## cubic diamond (carbon), V_C, charge -1, spin 3/2, about Td symmetry, nucleus: C with 4 C at 1.50 to 1.55 Å, 1.5 Å from the atom with the most spin, mean of 12 alike
r²SCAN on HSE06 geometries results
remark: in a test radical the isotropic part was over 25% off the all-electron value
carbon-13 contact hyperfine coupling: -6.03 MHz
¹³C anisotropic hyperfine parameter b (A∥ = a + 2b): 0.77 MHz

## aqueous cleavage of the Si-Ge bond of Si(OSiH3)(GeH3)2-GeH3 (a cluster model of SiGe under its native oxide) by water, extra explicit H2O: 3, medium: pure water, path: associative, not the lowest found
PBE0-D3(BJ)/SMD//B3LYP-D4 results
remark: this method missed its lab check; ωB97M-V's barriers for Ge and SiGe are far above those from measured etch rates
Gibbs free energy of activation ΔG‡ at 25 °C for the greatest climb from the reactants or any previously reached minimum: 91.1 kJ/mol

## ZrO2 (T phase, P42/nmc symmetry), lattice-matched to the polar phase's (001) plane under 0% biaxial strain, in its own preferred orientation by energy
r²SCAN+rVV10 results
crystallographic density: 6.042 g/cm3
effective infrared-active mode frequency: 201 1/cm

## amorphous SiO2 with a surface Si-CH3 density of 4.1 nm⁻², surface O atom (bonded to Si, and to O of the adsorbate; 1.5 Å below the adsorbate-free surface's top heavy atom) beside adsorbed atomic O, adsorbed at a surface density of 0.69 × 10¹⁴ per cm²
r²SCAN on r²SCAN+rVV10 geometries results
remark: one small patch, and a learned potential made the glass; at best metastable, as a reacted form is lower; a bond of the surface opens
O Bader charge (ground state): -0.82 e

## tetragonal P42/nmc Hf0.5Zr0.5O2 with La substituting 12.5% of the cation sites and F substituting 6.25% of the anion sites, unstressed, disorder represented by a single Hf14Zr14La4O60F4 quasirandom cell
HSE06 on r²SCAN+rVV10 geometries results
remark: not checked against measurements; the tetragonal cell is distorted, and is tetragonal only on average
highest occupied level relative to that of the polar Pca2_1 phase, aligned at the anions: -0.08 eV
conduction-band offset relative to the polar Pca21 phase (anion-aligned): 0.02 eV

## zinc(II) oxide, N_O, charge +1, spin 1, about C1 symmetry, nucleus: N with 4 Zn at 2.01 to 2.25 Å, part of the defect and with the most spin
HSE06 results
remark: this charge is never the stable one
net p-electron spin within the atom's projector augmented-wave sphere: 0.950 electrons

## silicon, F_i–Au_Si, charge 0, spin 1, about Cs symmetry, nucleus: Si with 4 Si at 2.34 to 2.36 Å, 3.74 Å from the atom with the most spin
HSE06 results
remark: the ground state is unsure; the isotropic part lacks core polarization
weakest principal silicon-29 hyperfine coupling: -15.4 MHz
middle principal silicon-29 HFC value by magnitude: -15.9 MHz
largest-magnitude principal component of A(²⁹Si): -23.7 MHz

## molybdenum [Im-3m], freestanding [111]-oriented nanowire, 0.47 nm in diameter,, periodic cell of 3 atoms, current parallel to the wire, at 300 K
r²SCAN results
remark: not checked against measurements; the relaxation wasn't fully converged; magnetic here, unlike the bulk, perhaps spuriously; its moments are unsure; functionals differ widely on its moments; another spin state competes
ballistic quantum conductance at ΔEF = -0.2 eV: 4.41 G₀
ballistic quantum conductance at ΔEF = -0.1 eV: 3.68 G₀
ballistic quantum conductance at ΔEF = +0.1 eV: 4.26 G₀
ballistic quantum conductance at ΔEF = +0.2 eV: 5.07 G₀

## amorphous Ga2O3 (a-Ga2O3), Ga atom (bonded to 4 O; 3.61 Å from the defect) at an O vacancy (charge 0; the missing O was bonded to 3 Ga; nearest metals Ga at 1.6 Å, Ga at 1.6 Å, Ga at 1.9 Å, Ga at 3.4 Å and Ga at 3.5 Å)
LAK on r²SCAN geometries results
remark: such values missed their lab check; a learned potential made the glass
⁷¹Ga quadrupole coupling C_Q (eQV_zz/h): 19.8 MHz

## amorphous InGaZnO4 (a-InGaZnO4), Zn atom (bonded to 5 O; to 4 O without the defect; 4.00 Å from the defect) at interstitial H (charge -1; as H on metal; nearest metals Zn at 1.8 Å, In at 2.0 Å, Ga at 2.8 Å, Ga at 3.1 Å and In at 3.2 Å)
r²SCAN results
remark: not checked against measurements; a learned potential made the glass; usually not the lowest form at this charge; without the cell's charged background, about 0.2 eV higher per unit of positive charge; with the core hole its sign may differ
initial-state Zn 1s binding energy relative to the average for zinc in the defect-free film: -0.27 eV
initial-state Zn 1s core-level shift (CLS) from the same atom's binding energy in the pristine structure: 0.25 eV

## clean Ru(0001), reaction MoCl5 → MoCl4* + Cl* at a full inhibitor layer of aniline (bound by aniline → C6H6N* + ½ H2; 1.9 per nm²), surface cell area 1.57 nm², p = 10 Pa
transition-state theory on r²SCAN+rVV10 results
remark: not checked against measurements; an unconfirmed saddle; other bonds change too; the inhibitors move aside, over an unknown barrier; with estimated vibrations
log10 of the rate constant of the reverse reaction in s⁻¹ at 400 °C: 7.3

## gaseous Ni(allyl), name: (allyl)nickel
ωB97X-D3(BJ) results
center-to-ligand d_min(Ni–C): 1.948 Å
longest center-to-ligand Ni–C distance: 2.052 Å

## [Fe(C2H3O2)(OH)(H2O)4]⁺ dissolved in water, octahedral, sextet, ligand bound by 1 carboxyl O; ligand, in any protonation state: acetate
B3LYP-D4/C-PCM with no outer waters results
harmonic wavenumber of the highest-frequency mode: 3814 1/cm

## aqueous equilibrium [SiF2(OH)3]⁻ ⇌ [SiO2F2]²⁻ + H2O + H⁺
ωB97M-V/SMD//B3LYP-D4 with 12 explicit outer waters plus a DLPNO-CCSD(T) correction found without them results
remark: the same calculation in ωB97M-V/SMD missed its lab check; the method's mean absolute error on like measurements is 1.9 log units
pKa (25 °C): 11.5

## bare NiAl(110), MoCl5 adsorbed on a full inhibitor layer of aniline (bound by aniline → C6H6N* + ½ H2; 4.3 per nm²), less one molecule per cell,, 0.92 nm² cell
r²SCAN+rVV10 results
remark: not checked against measurements; the inhibitors move aside, over an unknown barrier
adsorption energy of the intact molecule, negative when bound: -2.65 eV

## the gas-phase dissociative electron attachment e⁻ + Ag(CNMe) → Ag + CNMe⁻ (as loosely held pieces), CNMe: methyl isocyanide
B2GP-PLYP-D3(BJ)//ωB97X-D3(BJ) results
remark: not checked against measurements
minimum energy thermochemically required for the reaction at 0 K: 0.47 eV